Simulation summary

Calculations on the etch step *Ti + *OH + HBr(g) → *Ti-Br + H2O(g) (HBr turning OH into H2O; once the site has reacted with 1 HBr) on pristine (001) facet of anatase TiO₂ (surface area of 1.28 nm² per cell) with r2SCAN+rVV10 (remark: the surface is metastable, as it has a lower form) yield a titanium-bromine distance in the product between the atoms that were meant to bond of 4.59 Å.